Calculated properties

| formula | symmetry | functional | result |
|---|---|---|---|
| IrAlO4 | Pmmn | MACE-MPA-0 (machine-learned potential) | modulus of rigidity (Hill average) 85.83 GPa; modulus of elasticity (Hill average) 224.4 GPa; highest zone-center phonon frequency of the computed cell 657.2 cm⁻¹; energy relative to the I41md ordering -7.181 meV atom⁻¹; Poisson's ratio (Voigt–Reuss–Hill average) 0.307; polycrystalline P-wave velocity 6.311 km s⁻¹ |
| La8AsP3Sb4 | I4/mmm | MACE-MPA-0 (machine-learned potential) | volume per atom 32 Å^3/atom |